## Ru(0001)-(2×2)-O (0.25 ML, hcp sites), reaction Hf(MeCp)2Me(OMe) → Hf(MeCp)2Me* + OMe* (Hf(MeCp)2Me(OMe) = methoxo(methyl)bis(methylcyclopentadienyl)hafnium), simulation cell cross-section 1.01 nm²
r2SCAN+rVV10 results
remark: crowded by its periodic images
partial charge of the reacting Ru atom at the transition state from Bader analysis: 0.41 e
partial charge of the reacting Hf atom at the transition state from Bader analysis: 2.25 e